| compound | case | functional | remark | result |
|---|---|---|---|---|
| interstitial hydrogen near the interfaces of Si3N4 with the two polar faces of GaN | 1.8 Å into the amorphous Si3N4 from interface 2, the N face, (000-1), of GaN against Si3N4, bonded to 1 N at charge +1, bonded to 1 Si at charge -1 | TASK | one site in one model; a metastable level in HSE06; the H stays a proton, with its electrons on the stack's own atoms; its depth differs with its charge; the same calculation in HSE06 missed its lab check | (0/-1) charge transition level above the VBM of GaN 2.42 eV |
| Ga vacancy near the interface of Al2O3 on GaN(0001) | 1.6 Å into the GaN from interface 2, the N face, (000-1), of GaN against Al2O3, at a site bonded to 4 N | r2SCAN | one site in one model; not converged with the cell's size; the same calculation in HSE06 missed its lab check | (-2/-3) charge transition level above the VBM of GaN 2.08 eV |
| near-interface H interstitial at coherently strained Al0.25Ga0.75N on GaN(0001) | 2.5 Å into the Al0.25Ga0.75N from interface 1, the Ga face, (0001), of GaN against Al0.25Ga0.75N, bonded to 1 N at charge +1, bonded to 3 Ga at charge -1 | r2SCAN | one site in one model; a metastable level in HSE06; the same calculation in HSE06 missed its lab check | (0/-1) charge transition level above the VBM of GaN 1.38 eV |
| V_O near the SiO2/GaN interface on the polar faces of GaN | 2.7 Å into the amorphous SiO2 from interface 2, the N face, (000-1), of GaN against SiO2, at a site bonded to 2 Si | HSE06 | one site in one model; a metastable level; this method missed its lab check | (+1/0) charge transition level above the VBM of GaN 2.50 eV; E_CBM(GaN) − ε(+1/0) 0.71 eV; Fermi level above the amorphous SiO2 VBM at which charge states +1 and 0 have equal formation energy 3.54 eV; (+1/0) charge transition level below the CBM of amorphous SiO2 3.93 eV |